First-principles data

near-interface H interstitial in the nitrided SiO2/4H-SiC(11-20) stack, 2.3 Å into the amorphous SiO2 from interface 1, bonded to 1 N at charge +1, bonded to 1 Si at charge -1, Fermi level at the VBM of 4H-SiC, against H2 molecules | r²SCAN (remark: one site in one model; not checked against measurements) | formation energy, charge state 0 2.47 eV
bare (0001)-oriented β-Si3N4 surface, band of the rock of CH3 bonded to N (mixed with the antisymmetric N-C stretch of CH3 bonded to N; the 3rd highest in wavenumber of 3 such; one mode per cell) at the reacting site after the step SiMe3(NMe2) → SiMe3* + NMe2*, 1.5 nm² cell | PBEsol (remark: not checked against measurements; the product may have lower forms) | infrared intensity I⊥ (per cell, field perpendicular to the surface plane) 0.6 km/mol
a-In–Ga–Zn–O with cation ratio In:Ga:Zn = 2:1:3, Zn atom (bonded to 4 O; 3.69 Å from the defect) at interstitial H (charge +1; as a hydroxyl; nearest metals In at 2.6 Å, Ga at 2.6 Å, In at 2.7 Å, In at 3.1 Å and In at 3.2 Å) | r²SCAN (remark: not checked against measurements; a learned potential made the glass; includes a lasting rearrangement of the glass; without the cell's charged background, about 0.2 eV higher per unit of positive charge; with the core hole its sign may differ) | initial-state Zn 1s binding energy relative to the average for zinc in the defect-free film -0.01 eV | defect-induced initial-state shift in the Zn 1s binding energy of the same atom 0.06 eV
cyclo[CH2CH2CH2CH2CH] adsorbed on Al/Cu-terminated η2-CuAl(001) (axes b < c < a) | optB88-vdW//rev-vdW-DF2 (remark: the same calculation in rev-vdW-DF2 missed its lab check) | energy of formation from CH4(g) and H2(g) 3.05 eV
rutile tin(IV) oxide in P4_2/mnm, No. 136, Zn on the Sn site next to Al on the Sn site, charge -2, spin 1/2, about Cs symmetry, nucleus: Sn with 6 O at 2.06 to 2.10 Å, 3.56 Å from the atom with the most spin | r2SCAN on HSE06 geometries | spin-up minus spin-down electron count in the atom's Voronoi cell -0.001 electrons
crystalline BP (F-43m) containing 3.12 Ge_B impurities per hundred B sites (1.3×10²¹ cm⁻³), periodic array of neutral dopants, at the undoped r2SCAN lattice | r²SCAN (remark: not checked against measurements) | average relative lattice constant change expected on relaxing the supercell 0.606 % | linear lattice strain per unit dopant concentration 4.53 Å3 | calculated bandgap variation arising from impurity-induced lattice strain alone 0.025 eV
BAs (boron monoarsenide) in F-43m, No. 216, in shear on (001) along [100], other stresses relaxed | r²SCAN | length of the most stretched B–As bond at 37.2% shear strain 2.294 Å | length of the most stretched B–As bond at 38.5% shear strain 2.299 Å | length of the most stretched B–As bond at 40.2% shear strain 2.303 Å | length of the most stretched B–As bond at 42% shear strain 2.292 Å
zinc-blende aluminium arsenide, H in an interstitial position next to an As vacancy, charge -1, Cs symmetry, local vibrational mode: the highest of 5, mainly a stretch of Al-H | PBEsol at r2SCAN's lattice (remark: rough, as the stretch pulls hard on its neighbours) | ω_harm (64-site cell, 1 k-point) 1661 cm-1